Formula; Space group; Theory; Volume [A^3/atom]
BiScTe₃; R3m; r²SCAN; 33.4